DFT results

ordered Ba$_{0.125}$Sr$_{0.625}$Ca$_{0.25}$ (No. 55) by r2SCAN meta-GGA -> electric field gradient V$_{zz}$ at Ba 1.50 ×10²¹ V/m², η of the EFG at Ba 0.65, absolute value of eQV_zz/h at the barium nucleus 8.56 MHz, highest nuclear quadrupole resonance frequency of barium 4.57 MHz, electric field gradient V$_{zz}$ at Ca -0.19 ×10²¹ V/m², η of the EFG at Ca 0.16
intermetallic LaAuGa$_{3}$ (No. 119) by r2SCAN meta-GGA -> electric field gradient V$_{zz}$ at La 2.29 ×10²¹ V/m², η of the EFG at La 0.00, absolute value of eQV_zz/h at the lanthanum nucleus 11.4 MHz, highest nuclear quadrupole resonance frequency of lanthanum 2.44 MHz
Cu2Se3S (Pm) by r2SCAN meta-GGA -> electric field gradient V$_{zz}$ at S 17.2 ×10²¹ V/m², η of the EFG at S 0.10, absolute value of eQV_zz/h at the sulfur nucleus 28.9 MHz, highest nuclear quadrupole resonance frequency of sulfur 14.5 MHz
Rh2SbAs (Pmc21) by r2SCAN meta-GGA -> electric field gradient V$_{zz}$ at Sb -11.8 ×10²¹ V/m², η of the EFG at Sb 0.95, absolute value of eQV_zz/h at the antimony nucleus 155 MHz, highest nuclear quadrupole resonance frequency of antimony 41.5 MHz, electric field gradient V$_{zz}$ at As 15.2 ×10²¹ V/m², η of the EFG at As 0.40
intermetallic Y$_{12}$Pd$_{5}$In (No. 71) by r2SCAN meta-GGA -> electric field gradient V$_{zz}$ at In 5.17 ×10²¹ V/m², η of the EFG at In 0.02, absolute value of eQV_zz/h at the indium nucleus 96.5 MHz, highest nuclear quadrupole resonance frequency of indium 16.1 MHz
Ca5Al5Sn (P-6m2) by r2SCAN meta-GGA -> electric field gradient V$_{zz}$ at Sn 5.26 ×10²¹ V/m², η of the EFG at Sn 0.00
PbIn$_{2}$Br$_{8}$ (lead indium bromide) (No. 15) by r²SCAN+rVV10 -> electric field gradient V$_{zz}$ at Pb -8.59 ×10²¹ V/m², η of the EFG at Pb 0.13, electric field gradient V$_{zz}$ at In -8.00 ×10²¹ V/m², η of the EFG at In 0.72, absolute value of eQV_zz/h at the indium nucleus 149 MHz, highest nuclear quadrupole resonance frequency of indium 23.8 MHz
TlHF$_{3}$ (No. 15) by r2SCAN meta-GGA -> electric field gradient V$_{zz}$ at H 1.31 ×10²¹ V/m², η of the EFG at H 0.05, absolute value of eQV_zz/h at the hydrogen nucleus 0.091 MHz, highest nuclear quadrupole resonance frequency of hydrogen 0.069 MHz
KMnBi (P4/nmm) by r²SCAN+rVV10 -> electric field gradient V$_{zz}$ at K 0.24 ×10²¹ V/m², η of the EFG at K 0.00, absolute value of eQV_zz/h at the potassium nucleus 0.348 MHz, highest nuclear quadrupole resonance frequency of potassium 0.174 MHz, electric field gradient V$_{zz}$ at Mn 1.06 ×10²¹ V/m², η of the EFG at Mn 0.00
C$_{9}$H$_{9}$Br$_{2}$CuN$_{2}$ (No. 12) by r²SCAN+rVV10 -> electric field gradient V$_{zz}$ at Cu 1.35 ×10²¹ V/m², η of the EFG at Cu 0.79, absolute value of eQV_zz/h at the copper nucleus 7.17 MHz, highest nuclear quadrupole resonance frequency of copper 3.95 MHz
intermetallic Pd$_{8}$AgAl$_{2}$ (No. 71) by r2SCAN meta-GGA -> electric field gradient V$_{zz}$ at Ag 1.16 ×10²¹ V/m², η of the EFG at Ag 0.41, electric field gradient V$_{zz}$ at Al -0.99 ×10²¹ V/m², η of the EFG at Al 0.44, absolute value of eQV_zz/h at the aluminum nucleus 3.50 MHz, highest nuclear quadrupole resonance frequency of aluminum 1.01 MHz
intermetallic LaMgGa$_{2}$Al$_{2}$ (No. 164) by r2SCAN meta-GGA -> electric field gradient V$_{zz}$ at Al 0.92 ×10²¹ V/m², η of the EFG at Al 0.00, absolute value of eQV_zz/h at the aluminum nucleus 3.25 MHz, highest nuclear quadrupole resonance frequency of aluminum 0.974 MHz
GdPa$_{2}$O$_{6}$ (gadolinium protactinium oxide) (No. 71) by r2SCAN meta-GGA -> electric field gradient V$_{zz}$ at Gd 1.18 ×10²¹ V/m², η of the EFG at Gd 0.41, absolute value of eQV_zz/h at the gadolinium nucleus 36.2 MHz, highest nuclear quadrupole resonance frequency of gadolinium 18.6 MHz
TmZnAl (P63/mmc) by r2SCAN meta-GGA -> electric field gradient V$_{zz}$ at Zn 5.53 ×10²¹ V/m², η of the EFG at Zn 0.00, absolute value of eQV_zz/h at the zinc nucleus 16.3 MHz, highest nuclear quadrupole resonance frequency of zinc 4.90 MHz, electric field gradient V$_{zz}$ at Al 2.40 ×10²¹ V/m², η of the EFG at Al 0.00
C8H11BO4 (P-1) by r²SCAN+rVV10 -> electric field gradient V$_{zz}$ at B 2.92 ×10²¹ V/m², η of the EFG at B 0.44, absolute value of eQV_zz/h at the boron nucleus 2.86 MHz, highest nuclear quadrupole resonance frequency of boron 1.48 MHz
NaNiUSe$_{3}$ (sodium nickel uranium selenide) (No. 63) by r2SCAN meta-GGA -> electric field gradient V$_{zz}$ at Na -0.20 ×10²¹ V/m², η of the EFG at Na 0.41, absolute value of eQV_zz/h at the sodium nucleus 0.503 MHz, highest nuclear quadrupole resonance frequency of sodium 0.258 MHz, electric field gradient V$_{zz}$ at Ni -4.75 ×10²¹ V/m², η of the EFG at Ni 0.98
Nb3PSe3 (P63/m) by r2SCAN meta-GGA -> electric field gradient V$_{zz}$ at Se 4.58 ×10²¹ V/m², η of the EFG at Se 0.84
NdSbTe (No. 129) by r²SCAN+rVV10 -> electric field gradient V$_{zz}$ at Sb -44.7 ×10²¹ V/m², η of the EFG at Sb 0.00, absolute value of eQV_zz/h at the antimony nucleus 587 MHz, highest nuclear quadrupole resonance frequency of antimony 176 MHz
intermetallic Y$_{2}$Co$_{3}$ (No. 64) by r2SCAN meta-GGA -> electric field gradient V$_{zz}$ at Y -3.04 ×10²¹ V/m², η of the EFG at Y 0.20
intermetallic HfZrFe (No. 12) by r2SCAN meta-GGA -> electric field gradient V$_{zz}$ at Hf 2.83 ×10²¹ V/m², η of the EFG at Hf 0.47, absolute value of eQV_zz/h at the hafnium nucleus 230 MHz, highest nuclear quadrupole resonance frequency of hafnium 48.2 MHz, electric field gradient V$_{zz}$ at Zr 3.89 ×10²¹ V/m², η of the EFG at Zr 0.26
Ti2Ni2IrCuAl2 (P-4m2) by r2SCAN meta-GGA -> electric field gradient V$_{zz}$ at Ti 2.17 ×10²¹ V/m², η of the EFG at Ti 0.93, absolute value of eQV_zz/h at the titanium nucleus 13.0 MHz, highest nuclear quadrupole resonance frequency of titanium 2.52 MHz, electric field gradient V$_{zz}$ at Cu -0.16 ×10²¹ V/m², η of the EFG at Cu 0.09
DyBe13 (Fm-3c) by r2SCAN meta-GGA -> electric field gradient V$_{zz}$ at Dy 0.00 ×10²¹ V/m²
intermetallic Ni$_{5}$PtZn$_{2}$ (No. 65) by r2SCAN meta-GGA -> electric field gradient V$_{zz}$ at Zn 1.14 ×10²¹ V/m², η of the EFG at Zn 0.26, absolute value of eQV_zz/h at the zinc nucleus 3.35 MHz, highest nuclear quadrupole resonance frequency of zinc 0.993 MHz
Cs$_{3}$TiS$_{3}$ (cesium titanium sulfide) (No. 14) by r²SCAN+rVV10 -> electric field gradient V$_{zz}$ at Ti 5.42 ×10²¹ V/m², η of the EFG at Ti 0.57, absolute value of eQV_zz/h at the titanium nucleus 32.4 MHz, highest nuclear quadrupole resonance frequency of titanium 6.71 MHz